Simulation summary

| Formula | Space group | Functional | Cell volume per atom [Å^3/atom] |
|---|---|---|---|
| Sc2S2BrI | Pmm2 | HSE06+D3 | 28 |